crystal  symmetry  system  method  remark  result
4H-CSi  P63mc  scandium replacing carbon (Sc_{C}), 4H phase, off-center Sc_C(h) in the +1 charge state, akin to a vacancy-interstitial complex  HSE06 (partly with r²SCAN force constants) + T-matrix  not checked against measurements; the defect's scattering is probably a little low; a charged defect's resonance can depend on the cell's size; from a small supercell, whose images affect the defect strongly  lowest resonant phonon-scattering frequency (sharp or broad, from the scattering phase shifts) 6.1 THz
Ti-doped rocksalt ZnO with Ti on 4.17% of cation sites and charge-compensating cation vacancies on 4.17%  -  fully relaxed, single Zn44Ti2O48 SQS  r²SCAN+rVV10  not checked against measurements  lattice constant a 4.247 Å
zincblende GaSb  -  interstitial hydrogen (H_{i}), charge +1, C3v symmetry, local vibrational mode: the highest of 2, mainly a stretch of Sb-H  r²SCAN  rough, as the stretch pulls hard on its neighbours  isotope shift of the harmonic wavenumber (D in place of the defect's H) -518.7 cm-1; harmonic H/D wavenumber ratio (D in place of the defect's H) 1.411
hexagonal GaN  -  nitrogen on the gallium site (N_{Ga}), charge -2, spin 1, about C1 symmetry, nucleus: Ga with 4 N at 1.91 to 1.94 Å, 2.72 Å from the atom with the most spin  r²SCAN on HSE06 geometries  the state is in doubt; the ground state is unsure  quadrupole coupling eQVzz/h of ⁶⁹Ga 22.4 MHz; net spin on the atom (in its Voronoi cell) 0.050 electrons
the reaction SiH3CH3* → CH3* + SiH3* on Si-terminated C54-TiSi2(111) precovered with 10.3 CH3 per nm²  -  1.36 nm² cell  harmonic transition-state theory on RPBE//rev-vdW-DF2  the surface itself rearranges; the layer rearranges into a lower form than its reference; the layer has a lower arrangement that the search missed; counts from the reactant's rearranged layer; may include a further rebuilding of the surface; the barrier may be too low, as DFT didn't follow the whole path; the reactant is unbound in this method, so this means little  log10 of the forward rate constant in s⁻¹ (200 °C) -22.4; log10 of the forward rate constant in s⁻¹ (300 °C) -16.3; log10 of the forward rate constant in s⁻¹ (400 °C) -11.9
Ga vacancy near the HfO2/GaN(0001) interface  -  depth 0.9 Å in GaN, interface 1 = Ga-polar (0001) GaN meeting HfO2, 3 N + 1 O nearest neighbours  HSE  one site in one model; this method missed its lab check  isotropic N-14 hyperfine coupling of the atom with the most spin (charge state 0) 46.3 MHz
gaseous SbMe2Ph  -  name: dimethyl(phenyl)antimony  binary-encounter-Bethe (BEB) theory on Hartree-Fock orbitals with an ωB97M-V threshold  not checked against measurements  electron-impact ionization rate coefficient (Maxwellian electrons, kT = 2 eV) 1.1e-15 m³/s; electron-impact ionization rate coefficient (Maxwellian electrons, kT = 3 eV) 7e-15 m³/s; electron-impact ionization rate coefficient (Maxwellian electrons, kT = 5 eV) 3.8e-14 m³/s; electron-impact ionization rate coefficient (Maxwellian electrons, kT = 10 eV) 1.8e-13 m³/s
a-In-Zn-O (cation ratio In:Zn = 1:5)  -  O atom (bonded to 2 In and 2 Zn; 2.88 Å from the defect) at an O vacancy holding one H (charge -1; as H on metal; the missing O was bonded to 1 In and 3 Zn; nearest metals Zn at 1.7 Å, Zn at 1.9 Å, In at 2.1 Å, Zn at 2.6 Å and Zn at 2.9 Å)  LAK on r²SCAN geometries  such values missed their lab check; a learned potential made the glass; it may ionize in a larger cell; metals trap two of the electrons, and in HSE06 such forms are almost never as stable as charge +1  quadrupole coupling C_Q of ¹⁷O -1.41 MHz
orthorhombic Hf0.5Zr0.5O2 capacitor with TiN(111) electrodes  -  N atom (bonded to 4 Ti at 1.85 to 2.42 Å; 2.2 Å from the defect's centre; 0.4 Å into the electrode from the electrode's outer plane that the polarization points towards) at interstitial O (2.6 Å into the electrode from the electrode's outer plane that the polarization points towards) in a stack  PBEsol ΔSCF on r²SCAN geometries  atoms' shifts narrowly missed their lab check; one small model of the interface; a lower structure may be missing; the stack's own moments are left out  core-level N 1s binding-energy shift (relative to the same atom without the defect) -1.08 eV; initial-state part of the N 1s shift (relative to the same atom without the defect) -0.78 eV; final-state (screening) part of the N 1s shift (relative to the same atom without the defect) -0.30 eV
a-In-Zn-O (cation ratio In:Zn = 2:1)  -  O atom (of a hydroxyl; neighbours Zn at 2.12 Å (which has 4 O), In at 2.17 Å (6 O), In at 2.30 Å (6 O); H at 0.979 Å; 0.98 Å from the defect) at interstitial H (charge -1; as a hydroxyl; nearest metals Zn at 2.5 Å, In at 2.5 Å, Zn at 2.5 Å, In at 2.9 Å and Zn at 3.1 Å)  LAK on r²SCAN geometries  such values missed their lab check; a learned potential made the glass; it may ionize in a larger cell; metals trap two of the electrons, and in HSE06 such forms are almost never as stable as charge +1  quadrupole coupling C_Q of ¹⁷O -5.61 MHz; field-gradient asymmetry η 0.60
interstitial Sn in amorphous Ta2O5  -  midgap Fermi level  DD-PBE0 on r²SCAN geometries  not checked against measurements; a learned potential made the glass  most stable charge state 2 e
gas-phase ligand exchange Rh(EtCp)(cod) + Al(CH3)3 → Rh(CH3)(cod) + Al(EtCp)(CH3)2  -  cod: 1,5-cyclooctadiene  PW6B95-D3(BJ)//ωB97X-D3(BJ)  not checked against measurements  reaction enthalpy at 298 K 145.4 kJ/mol